Computed values

When Hg2 S4 Se1 Zn3 [I-4m2] is calculated with DFT-r2SCAN, the calculated band gap is 0.71 eV.

When L21 Ni2CuSn ((111) plane strained biaxially by -3%, remaining dimensions unchanged) is calculated with SG4, the calculated band gap is 0.00 eV.

When Ag1 Ga1 Y1 [C2/m] is calculated with r2SCAN+rVV10, the calculated band gap is 0.00 eV.

When Hf2TaCo9 [R-3m] is calculated with LAK, the calculated band gap is 0.00 eV.